H-terminated Si(001)-(2×1) under −1.5% biaxial strain, reaction PH3(g) + H* → PH2* + H2(g) (exchange with a surface group; the two bonds swap partners) at a surface Si atom, cell cross-section 2.29 nm² parallel to the surface by r2SCAN+rVV10 → P-Si distance at the transition state (a bond that the reaction forms) 2.37 Å, H-H distance at the transition state (a bond that the reaction forms) 1.23 Å, P-H distance at the transition state (a bond that the reaction breaks) 1.55 Å, Si-H distance at the transition state (a bond that the reaction breaks) 1.78 Å, lower bound on the transition state's imaginary frequency 1392 cm-1
clean Si(001)-2×1, with one Ge atom in the nearest like top site that isn't bonded to the site, reaction PH3(g) → PH2* + H* (dissociative adsorption) at the two atoms of one dimer (bare Si and bare Si), 2.36 nm² cell by r2SCAN+rVV10 → P-Si distance at the transition state (a bond that the reaction forms) 2.28 Å, H-Si distance at the transition state (a bond that the reaction forms) 2.04 Å, P-H distance at the transition state (a bond that the reaction breaks) 1.58 Å, lower bound on the transition state's imaginary frequency 919 cm-1